DFT results

r²SCAN+rVV10 gives H2 adsorbed on a full inhibitor layer of methanesulfonic acid (bound by MeSO3H + OH* → CH3SO3* + H2O; 3.6 per nm²) on amorphous Al2O3 with 7.2 OH per nm² (1.11 nm² cell) (remark: one patch of a glass that a learned potential made; the reference surface relaxed to a lower form; the slab has a lower form) a closest approach of the molecule's H to any surface O atom of 2.76 Å and a sum of the Bader net atomic charges over the adsorbed molecule of 0.00 e.